Formula  System  Method  H–I separation for the bond created by the reaction [Å]  H–I Mayer BO (bond made in the reaction)
the reactant complex of the gas-phase protolysis MoO2I2 + CH3CH(CH3)OH → MoO2(CH3CH(CH3)O)I + HI  singlet  ωB97X-D3(BJ)  2.76  0.03